Crystal	Space group	System	Functional	Remark	Result	experiment
L12 Mn3Ge	Pm-3m	Co substituting for Mn, 1 in 24	r2SCAN meta-GGA	-	average DOS within approximately ±0.4 eV of the Fermi level 0.718 states/eV per atom; spin polarization near E$_{F}$ -30.51 %; total spin magnetic moment of the cell 72.48 μB; maximum spin magnetic moment on a single atom 3.311 μB	-
monoclinic HfPt$_{3}$S$_{2}$Se$_{6}$	#8	-	HSE06+D3(BJ)	-	computed largest spacing between adjacent energy levels near the Fermi level 0.649 eV; computed energy gap between occupied and unoccupied states 0.649 eV	-
rhombohedral CaGe$_{2}$As$_{2}$	#166	two-dimensional structure, 1 layer	rVV10	-	formation energy -0.3 eV per atom	-
chalcopyrite CuGaSe2	I-42d	(110) surface, 4.0 Å film	LDA+U	-	ionization energy 6.1 eV	-
cubic LaIrGe(001) slab	#198	12.9 Å film	MS-PBEl	-	work function Φ 3.3 eV	-
monoclinic In$_{4}$AlP$_{2}$Sb$_{3}$(010) slab	#8	8.7 Å film	EV93	-	computed energy gap 1.3 eV	-
Pt2Pd7	P-62m	(10-10) surface, 13.1 Å film	r2SCAN+SOC	-	average DOS within approximately ±0.2 eV of the Fermi level 1.805 states/eV per atom	-
pyrite PdSe$_{2}$(010) slab	-	15.0 Å film	HSE12	doubtful: it includes the strain energy of another functional's geometry	surface energy σ -0.1 J m⁻²	-
tetragonal Fe$_{14}$AlSi	#123	substitutional Ni impurity at the Fe site (site 3 of 5), 1 in 28	r2SCAN+rVV10	-	average DOS within approximately ±0.4 eV of the Fermi level 0.608 states/eV per atom; spin polarization near E$_{F}$ -44.23 %; total spin magnetic moment of the cell 70 μB; maximum spin magnetic moment on a single atom 2.817 μB	-
AgSbS2	Pnma	(100) surface, 12.4 Å film	r2SCAN meta-GGA	-	computed energy gap 0.8 eV	bulk AgSbS2 (phase not stated): band gap = 1.72 eV
Zr3Ni2Si4	C2/m	-	r2SCAN meta-GGA	-	minimum distance between any two atoms 2.222 Å	-
tetragonal ZrTi$_{2}$V$_{2}$N$_{5}$(110) slab	#139	8.5 Å film	r2SCAN meta-GGA	-	average nearest-neighbour interatomic distance 2.031 Å; vertical distance between the film's topmost and bottommost nuclei 6.693 Å; minimum distance between any two atoms 1.961 Å	-
rhombohedral Sr$_{2}$BiSbO$_{6}$	#146	-	EV93	doubtful	hole effective mass m$_{h}$* harmonically averaged over directions 4.454 m0	-
tetragonal SiSn	#119	substitutional Ge impurity at the Sn site (next to 4 Sn), 10% Ge	HSE06 hybrid DFT	-	average DOS within approximately ±0.4 eV of the Fermi level 0.021 states/eV per atom	-
monoclinic Zn$_{8}$S$_{3}$Se$_{4}$Te	#6	substitutional Sb impurity at the S site (site 1 of 3), 1 in 6	HSE06 hybrid DFT	-	computed energy gap between occupied and unoccupied states 0.000 eV	-
trigonal In$_{6}$Te$_{2}$Se$_{3}$S	#156	substitutional Sn impurity at the In site (site 6 of 6), 1 in 18	r2SCAN+D3(BJ)	-	cell parameter a 4.105 Å; unit-cell edge length c 25.59 Å; mean dopant–neighbour distance over the 4 closest atoms 2.870 Å; volume change per atom 0.462 %	-